Computed values

crystal & system & method & shortest Cl(adsorbate)-Hf(surface) bond length [angstrom] & shortest B(adsorbate)-O(surface) bond length [angstrom] & largest change in B-Cl bond length on adsorption [angstrom] \\
\hline
BCl$_3$ adsorbate on a bare m-HfO$_2$(-111) slab & coverage 0.76 per nm², intact & r2SCAN+rVV10 & 2.68 & 1.37 & 0.283 \\